{"compound": "cleavage of the Ge-Ge linkage in Ge(OGeH₃)₂(GeH₃)-GeH₃, a cluster model of Ge beneath its native oxide, by aqueous HF₂⁻", "system": "3 more waters included explicitly, 1 mol dm⁻³ etchant, proceeds directly with no adduct", "method": "ωB97M-V/SMD//B3LYP-D4", "remark": "this method missed its lab check; no saddle was found, so a constrained structure stands in for it", "electronic energy of the first transition state relative to the separated reactants (Ge-F forms and Ge-Ge breaks) [kJ/mol]": 48.0}
{"compound": "cubic Zn₇MgSe₈", "space_group": "No. 216", "system": "Liᵢ, atomically ordered alloy", "method": "DD-RSH-CAM", "remark": "a lower state may be missing; this method missed its lab check", "highest stable charge state [e]": 1, "lowest stable charge state q [e]": 0.00}
{"compound": "InP", "system": "Ru_In, overall spin moment 0 μB when the defect charge is +1, 1 μB when it is 0", "method": "r²SCAN", "remark": "such values missed their lab check", "structural relaxation energy of the q = +1 state from the atomic positions of the q = 0 state [eV]": 0.16, "dimensionless Huang–Rhys coupling constant S for the defect relaxing in charge state +1 from its charge 0 geometry": 9.8, "1D effective phonon energy ħΩ, charge +1, +1/0 CCD [meV]": 14, "structural relaxation energy of the q = 0 state from the atomic positions of the q = +1 state [eV]": 0.16, "dimensionless Huang–Rhys coupling constant S for the defect relaxing in charge state 0 from its charge +1 geometry": 9.7, "1D effective phonon energy ħΩ, charge 0, +1/0 CCD [meV]": 14}
{"compound": "alpha-Al₂O₃", "system": "Ge_Al–C_O complex, C1-symmetric defect with net charge 0", "method": "r²SCAN", "d(C–Ge) at the defect [Å]": 1.826, "total spin magnetic moment [μB]": 1}
{"compound": "HfZrO4", "space_group": "Pc", "system": "Sr on Hf's site next to a vacancy of O, an ordered alloy, in its lowest form at each charge", "method": "DD-r²SCAN", "remark": "not checked against measurements", "charge-state transition level (0/1−) referenced to the VBM [eV]": 4.57, "pressure coefficient of ε(0/-1) − E_V [meV/GPa]": 4, "pressure coefficient of the (0/-1) transition level relative to the conduction band, as depth below the CBM [meV/GPa]": 10}
{"compound": "baddeleyite-type HfO₂", "system": "Cuᵢ–S_O complex, charge +2, spin 1/2, on the O site with 3 Hf at a mean 2.08 Å, about C1 symmetry, nucleus: O with 1 Cu at 1.95 Å and 3 Hf at 2.14 to 2.18 Å, 1.95 Å from the atom with the most spin", "method": "DD-PBE0 on HSE06 geometries", "isotropic ¹⁷O hyperfine constant A_iso [MHz]": -29.8, "axial component of the ¹⁷O hyperfine tensor, (A∥ − A_iso)/2 [MHz]": -15.7, "¹⁷O NQCC [MHz]": -3.18, "local spin population from Voronoi analysis [electrons]": 0.087}
{"compound": "non-crystalline In–Ga–Zn oxide with [In]:[Ga]:[Zn] = 2:1:1", "system": "In atom (bonded to 5 O; 2.82 Å from the defect) at interstitial H (charge -1; as a hydroxyl; nearest metals In at 2.4 Å, Ga at 2.5 Å, In at 2.8 Å, In at 2.8 Å and In at 3.2 Å)", "method": "r²SCAN", "remark": "not checked against measurements; a learned potential made the glass; it may ionize in a larger cell; metals trap two of the electrons, and in HSE06 such forms are almost never as stable as charge +1; includes a lasting rearrangement of the glass; without the cell's charged background, about 0.2 eV higher per unit of positive charge; with the core hole its sign may differ", "initial-state In 1s core-level binding energy shift relative to the In average in the defect-free film [eV]": 0.30, "initial-state indium 1s core-electron binding energy minus that of the same atom without the defect [eV]": 0.08}
{"compound": "alpha-quartz SiO₂", "space_group": "No. 154", "system": "Zr_Si–Al_Si complex, ground-state configuration in each charge state", "method": "HSE06", "remark": "not checked against measurements", "relaxation volume in charge state 0 [Å^3]": 26.5}